DFT results

- orthorhombic TiSi (titanium monosilicide) (No. 62), vacancy-mediated migration of Ir, substituting for Ti, with an Ti vacancy partner, cell setting b < c < a: RPBE on r2SCAN geometries (remark: not checked against measurements; activation energies built on it missed their lab check) E_m along [010] 3.08 eV, upper bound on the migration barrier for three-dimensional diffusion 3.48 eV
- orthorhombic TiSi2 (titanium disilicide) (No. 63), v_Ti migration, self-diffusion, axes a < c < b: optB86b-vdW on r2SCAN geometries (remark: not checked against measurements; an upper bound; activation energies built on it missed their lab check) in-plane migration barrier, (010) plane 5.35 eV, upper bound on the migration barrier for three-dimensional diffusion 6.56 eV
- diffusion of the pair of substitutional S and a vacancy on Si sites along the (211) twin boundary in C11b MoSi2: RPBE (remark: not checked against measurements) E_m along [1-20] 1.62 eV, E_m along [21-5] 1.83 eV, minimum migration barrier over directions, relative to the bulk value 0.58 eV
- cubic NiAl (nickel monoaluminide) (No. 221), vacancy-mediated migration of Zr, Zr substituting for Ni together with an Ni vacancy as the initial state, whose lowest-energy solute-vacancy complex places Zr on an Al site: RPBE on r2SCAN geometries (remark: not checked against measurements; an upper bound; activation energies built on it missed their lab check) migration barrier in all three dimensions 2.36 eV, peak energy of the highest impurity–vacancy exchange step, measured from the most strongly bound impurity–vacancy pair 0.87 eV
- hexagonal HfB2 (hafnium diboride) (No. 191), vacancy-mediated migration of Pt, replacing hafnium, with a hafnium-site vacancy as its partner: RPBE on r2SCAN geometries (remark: not checked against measurements; an upper bound; activation energies built on it missed their lab check) in-plane migration barrier, (001) plane 4.65 eV, upper bound on the migration barrier for three-dimensional diffusion 8.11 eV, peak energy of the highest impurity–vacancy exchange step, measured from the most strongly bound impurity–vacancy pair 1.01 eV
- trigonal Ni2Al3 (No. 164), vacancy-mediated migration of Mn, replacing nickel, with a nickel-site vacancy as its partner: DFT-r2SCAN (remark: not checked against measurements; the whole cell distorts, so it may depend on the cell's size; activation energies built on it missed their lab check) in-plane migration barrier, (001) plane 2.65 eV, upper bound on the migration barrier for three-dimensional diffusion 2.82 eV, peak energy of the highest impurity–vacancy exchange step, measured from the most strongly bound impurity–vacancy pair 1.61 eV
- diffusion of the Co self-interstitial along the coincidence interface of Si-terminated CoSi2(111) with bcc Ta(110), matched at 5:8 surface cells, rotated by 24.7°, Ta strained by 0.5% and -1.5%: DFT-PBEsol (remark: the same calculation in r2SCAN missed its lab check; an idealized interface) E_m along [-101] 2.40 eV, E_m along [1-21] 2.40 eV, minimum migration barrier over directions, relative to the bulk value -0.18 eV, migration barrier in the easiest direction minus the bulk's, plus the segregation energy -0.04 eV
- NbSi2 (P6222), Ag migration by the vacancy mechanism, on Nb's site, paired with a vacancy of Nb: RPBE on r2SCAN geometries (remark: not checked against measurements; an upper bound; activation energies built on it missed their lab check) migration barrier in all three dimensions 4.54 eV, peak energy of the highest impurity–vacancy exchange step, measured from the most strongly bound impurity–vacancy pair 3.24 eV
- orthorhombic RhSi (rhodium monosilicide) (No. 62), vacancy-mediated migration of Ga, substitutional on the Si site, paired with a Si vacancy, b < a < c setting: DFT-r2SCAN (remark: not checked against measurements; activation energies built on it missed their lab check) E_m along [010] 0.92 eV, upper bound on the migration barrier for three-dimensional diffusion 1.87 eV, peak energy of the highest impurity–vacancy exchange step, measured from the most strongly bound impurity–vacancy pair 0.88 eV
- diffusion of the N vacancy in bulk rock-salt TiN: RPBE (remark: not checked against measurements) migration barrier E_m 3.33 eV
- orthorhombic ZrSi2 (zirconium disilicide) (No. 63), migration of the Ni interstitial, with b the longest axis and c the shortest: optB86b-vdW on r2SCAN geometries (remark: not checked against measurements) in-plane migration barrier, (010) plane 3.02 eV, upper bound on the migration barrier for three-dimensional diffusion 4.21 eV, solution energy at the highest saddle point, relative to bulk Ni 2.07 eV
- tetragonal Ta4N3 (No. 139), migration of the Re interstitial, vacancy-ordered B1 superstructure: RPBE on r2SCAN geometries (remark: not checked against measurements) migration barrier in all three dimensions 2.49 eV, solution energy at the highest saddle point, relative to bulk Re 10.37 eV